{"formula": "alpha-PbF2", "case": "(010) biaxial strain, ε = +1%", "xc": "PBEsol", "remark": "doubtful", "electron band mass [m₀]": 0.87}
{"formula": "LaOH", "sg": "Fddd", "case": "under 12 GPa pressure", "xc": "PBEsol", "electron band mass [m₀]": 0.49}
{"formula": "FeAsS", "sg": "P21/c", "case": "-1% biaxial strain in the (100) plane", "xc": "LDA", "electron band mass [m₀]": 2.54}
{"formula": "CdAl2Se2Te2", "sg": "C2", "case": "(001) biaxial strain, ε = -3%", "xc": "PBEsol", "electron band mass [m₀]": 0.20}
{"formula": "HfZrTi2O8", "sg": "Cmm2", "xc": "r²SCAN", "remark": "doubtful", "electron band mass [m₀]": 3.62}
{"formula": "NaAu3Se2", "sg": "P-3m1", "xc": "PBE", "electron band mass [m₀]": 0.23}
{"formula": "MgSiO3", "sg": "R3c", "case": "(0001) biaxial strain, ε = -1.2%", "xc": "RPBE", "electron band mass [m₀]": 0.45}
{"formula": "ZrPbSi2O8", "sg": "Imm2", "case": "under 5 GPa pressure", "xc": "revPBE", "electron band mass [m₀]": 0.29}